Calculated properties

With HSE06, we obtain for the Sc-vacancy pair (Sc$_{Hf}$–Vac$_{O}$) in baddeleyite-type HfO$_2$ (charge 0, spin 1/2, on the O site with 3 Hf at a mean 2.08 Å, about C1 symmetry, nucleus: Hf with 7 O at 2.05 to 2.25 Å, 3.38 Å from the atom with the most spin) (remark: hardly checked against measurements for such a metal; the orbital term is left out, and may be large; the isotropic part lacks core polarization) a ¹⁷⁷Hf isotropic hyperfine parameter a$_{iso}$ of 16.2 MHz and a ¹⁷⁷Hf dipolar HFC A$_{dip}$ (A∥ = A$_{iso}$ + 2A_dip) of 0.42 MHz. Calculations on gaseous Si2HCl5 (name: pentachlorodisilane) with G0W0@ωB97X-D3(BJ)//ωB97X-D3(BJ) yield an E$_B$ of occupied level 1 (numbered from the HOMO, degenerate levels grouped) of 10.8 eV, an E$_B$ of occupied level 2 (numbered from the HOMO, degenerate levels grouped) of 12.1 eV, an E$_B$ of occupied level 3 (numbered from the HOMO, degenerate levels grouped) of 12.4 eV, an E$_B$ of occupied level 4 (numbered from the HOMO, degenerate levels grouped) of 12.7 eV, an E$_B$ of occupied level 5 (numbered from the HOMO, degenerate levels grouped) of 13.1 eV and an E$_B$ of occupied level 6 (numbered from the HOMO, degenerate levels grouped) of 14.5 eV.